First-principles data

When Li5ZrNAs2 (No. 123) is calculated with r²SCAN, the mean atomic volume is 15 Å3/atom.